formula & symmetry & case & functional & remark & surface energy per unit area [J m-2] \\
\hline
Ba2SrCa & P4mm & (110) surface, 6.8 Å film & DFT (r2SCAN) & - & 0.36 \\
AuMg$_3$Zn$_2$ & P4/mmm & (110)-oriented surface, 9.3 Å film & BEEF-vdW & - & 0.75 \\
CuRb$_2$Se$_4$Ta & Fddd & (010)-oriented surface, 6.9 Å film & hybrid DFT (HSE06) & - & 0.18 \\
TaNbPd & P4/nmm & (100) surface, 6.5 Å film & HSEsol+SOC & doubtful: it includes the strain energy of another functional's geometry & 2.98 \\